Computed values

## the reaction CH3CH2CHC* → CH3CHCHC* + H* on Al/Cu-terminated θ-CuAl2(101)
harmonic transition-state theory on rev-vdW-DF2 results
remark: this method missed its lab check on barriers
log10 of the forward rate coefficient in s⁻¹ at 200 °C: 2.3
log10 of the forward rate coefficient in s⁻¹ at 300 °C: 4.2
log10 of the forward rate coefficient in s⁻¹ at 400 °C: 5.5
300 °C reverse rate constant per site at unit coverages, log10(k/s⁻¹): 6.2

## reaction TiCpCl2* → TiCl2* + (Cp)* on Si/Ti-terminated C54-TiSi2(131) (axes a < b < c)
harmonic transition-state theory on r²SCAN+rVV10//rev-vdW-DF2 results
remark: the same calculation in rev-vdW-DF2 missed its lab check on barriers; the barrier may be too low, as DFT didn't follow the whole path; a much lower path may exist; DFT didn't follow the whole path
log10 of the forward rate coefficient in s⁻¹ at 200 °C: -0.4
log10 of the forward rate coefficient in s⁻¹ at 300 °C: 2.0
log10 of the forward rate coefficient in s⁻¹ at 400 °C: 3.7
300 °C reverse rate constant per site at unit coverages, log10(k/s⁻¹): 0.3

## scission of Zr(CH3)I3* into ZrI3* and CH3* on Al-terminated ZrAl3 (110) in the D0₂₃ (ZrAl3-type) structure
harmonic transition-state theory on r²SCAN+rVV10//rev-vdW-DF2 results
remark: the same calculation in rev-vdW-DF2 missed its lab check on barriers
log10 of the forward rate coefficient in s⁻¹ at 200 °C: 5.4
log10 of the forward rate coefficient in s⁻¹ at 300 °C: 6.8
log10 of the forward rate coefficient in s⁻¹ at 400 °C: 7.8
300 °C reverse rate constant per site at unit coverages, log10(k/s⁻¹): 8.7

## the reaction Si3H8* → SiH3SiHSiH3* + H* on Si-terminated CoSi2(111) precovered with 1.3 iPr-amd per nm², 1.49 nm² cell, iPr-amd: N,N'-diisopropylacetamidinate
harmonic transition-state theory on optB88-vdW//rev-vdW-DF2 results
remark: the same calculation in rev-vdW-DF2 missed its lab check on clean surfaces' barriers
log10 of the forward rate coefficient in s⁻¹ at 200 °C: 4.2
log10 of the forward rate coefficient in s⁻¹ at 300 °C: 5.5
log10 of the forward rate coefficient in s⁻¹ at 400 °C: 6.4
log10 of the reactive sticking coefficient at 300 °C, neglecting site blocking by the layer: -6.5